DFT results

Formula & Symmetry & Functional & Heat of formation [eV atom⁻¹] \\
\hline
trigonal Ge1 O6 Ti2 & P321, #150 & r²SCAN & -2.79 \\